First-principles data

Task: estimate the r²SCAN result for interstitial zinc in hexagonal palladium silicide Pd₂Si in P-62m (remark: not checked against measurements).
Answer: E_sol(Zn) vs. bulk Zn -0.10 eV

Q: What does PBEsol on r2SCAN geometries give for tungsten-site vanadium in hexagonal tungsten carbide WC in P-6m2 (chemical potentials bounded by the elemental phases or spontaneous vacancy formation, competing compounds not considered) (remark: not checked against measurements)?
A: The defect formation energy of dissolved V, W-rich chemical potentials, bulk V reference is 0.13 eV and the defect formation energy of dissolved V, C-rich chemical potentials, bulk V reference is -0.36 eV.

Q: What does r2SCAN+rVV10 on r2SCAN geometries give for interstitially incorporated Mo in amorphous As₂Se₃ (charge q = +1, E_F − E_VBM = E_g/2, mean of the per-cell minimum-energy sites) (remark: not checked against measurements; a learned potential made the glass; the guest binds to a flaw of the glass in some cells)?
A: The solution energy with bulk molybdenum as the reference state is -0.20 eV and the solution energy relative to a free Mo atom is -6.18 eV.

Q: What does r2SCAN on r2SCAN+rVV10 geometries give for one NO molecule in TiSi₂O₆ (amorphous) (site of lowest insertion energy in one supercell, nearest atom of the unperturbed glass 2.49 Å from its center, tightest contact N–Ti 2.73 Å) (remark: not checked against measurements; a learned potential made the glass; bonds of the glass change; the search can miss sites where the gas takes an electron or reacts; counted from a lower form of the glass)?
A: The binding energy of the dissolved species in the host (free gas as zero, negative if bound) is -0.12 eV.